Calculated properties

hydroxylated monoclinic HfO2 (-111) facet with 2.3 terminal OH and 2.3 μ-OH groups per nm², surface Hf atom (bonded to 6 O, and to N of the adsorbate; 1.8 Å below the adsorbate-free surface's top heavy atom) beside intact adsorbed MeNH2, θ = 0.76 nm⁻² by r2SCAN on r2SCAN+rVV10 geometries → Bader charge of Hf (ground state) 2.65 e, Bader charge of Hf (with the core hole, counting its charge) 2.78 e